First-principles data

Crystal; Symmetry; Method; Remark; Ratio of bulk to shear moduli (K/G); Speed of longitudinal sound waves [km/s]; Sound velocity v_T (shear mode) [km/s]; Mean sound velocity v_m [km/s]; Θ_D [K]; Theoretical minimum κ_L [W/m-K]
Sr2FeO3Cl; P4/nmm, #129; r²SCAN+U; -; 1.60; 5.40; 3.15; 3.49; 414; 1.0
Ta7V6; R-3m; r²SCAN; metallic, and in good metals electrons carry most of the heat; 4.04; 4.69; 2.02; 2.29; 270; 0.77
BaPd3Si; Imma, #74; r²SCAN; metallic, and in good metals electrons carry most of the heat; 3.49; 4.12; 1.88; 2.11; 228; 0.58
TlClO3; R3m, #160; r²SCAN; -; 2.22; 2.59; 1.38; 1.54; 178; 0.45
MgHfZnIn; Pmmm, #47; r²SCAN; metallic, and in good metals electrons carry most of the heat; 1.50; 4.46; 2.65; 2.93; 326; 0.76
La4Sb2PTe; P2/m, #10; r²SCAN+rVV10; metallic, and in good metals electrons carry most of the heat; 1.75; 4.28; 2.44; 2.71; 253; 0.50
Cu2Au4AlSn; R-3m; r²SCAN; metallic, and in good metals electrons carry most of the heat; 8.66; 3.15; 1.00; 1.14; 133; 0.44
La4NiIr2; C2/m, #12; r²SCAN; metallic, and in good metals electrons carry most of the heat; 3.64; 2.94; 1.32; 1.49; 145; 0.33
CuGa2Te4; I-42m; r²SCAN+rVV10; metallic, and in good metals electrons carry most of the heat; 2.28; 3.24; 1.70; 1.90; 185; 0.39
ZrRhSn; P-62m; r²SCAN; metallic, and in good metals electrons carry most of the heat; 2.56; 5.11; 2.59; 2.90; 324; 0.80
ordered BaMg0.2Zn0.8; P4/mmm, #123; r²SCAN; metallic, and in good metals electrons carry most of the heat; 1.46; 2.99; 1.79; 1.98; 180; 0.34
TbMgSn; I4/mmm, #139; r²SCAN; metallic, and in good metals electrons carry most of the heat; 1.45; 4.27; 2.56; 2.83; 286; 0.60